Within HSE06-D3(BJ)//r2SCAN+rVV10, TiBr4 adsorbed on methylated amorphous SiO2 as a model for SiOCH, with 2.8 Si–CH3 nm⁻² and 1.4 OH nm⁻² (1.45 nm² cell) (remark: not checked against measurements; one patch of a glass that a learned potential made; the slab may have a lower form) is found to have an adsorption energy for molecular (undissociated) adsorption, negative if favourable of -0.76 eV.